Computed values

Crystal & Symmetry & Case & Functional & Remark & Result \\
\hline
B2 ZrRu & Pm-3m & at 8 GPa & PBEsol & doubtful & Fermi-surface average of v$_F$ 6.731 10⁵ m/s \\
hexagonal AuZn$_3$ & No. 187 & - & WC & doubtful & Fermi-surface average of v$_F$ 11.32 10⁵ m/s \\
L12 Ni$_3$Pt & - & - & vdW-DF-C09 & doubtful & Fermi-surface average of v$_F$ 2.377 10⁵ m/s \\
AuAlNCl & R3m & on the lattice of AgAlNCl & PBE+D3(BJ) & doubtful & Fermi-surface average of v$_F$ 2.037 10⁵ m/s \\
orthorhombic CaGa & No. 63 & - & PBE & doubtful & Fermi-surface average of v$_F$ 5.102 10⁵ m/s \\
Heusler Co$_2$FeGe & - & - & PBE & - & Fermi-surface average of v$_F$ 2.952 10⁵ m/s; maximum site-projected spin moment 2.869 μ_B \\
orthorhombic La$_3$Sc & No. 44 & +2.4% [010] uniaxial strain & LDA & - & Fermi-surface average of v$_F$ 1.850 10⁵ m/s \\
Cu3Au-type PtCu$_3$ & - & - & r²SCAN & doubtful & Fermi-surface average of v$_F$ 5.686 10⁵ m/s \\